DFT results

formula  space group  system  functional  result
Yb2MoN4  P21/c  -  r2SCAN meta-GGA  volume per atom 14 A^3/atom
W₂₆S₅₃  Cm  scheme: MBD-FI, parts: layers  HSE06+MBD-FI (on r²SCAN+D4's structures)  HSE06+MBD-FI exfoliation energy 14.6 meV/Å^2